DFT results

Compound  Symmetry  Case  Method  Median free path ℓ of the phonons that carry heat [nm]  Median speed of heat-carrying phonons [km/s]  Thermal-conductivity-weighted median phonon lifetime [ps]
ZnMnAsO6  P-31c  at 600 K  r2SCAN+U  6.9  3.3  2.3
cubic BAs  F-43m  at 600 K  r²SCAN  370  3.7  81
Ba5TeS4  C2/m  600 K  r2SCAN+rVV10  24  1.9  11
ZnSiAs2  R3m  600 K  r²SCAN  64  2.6  25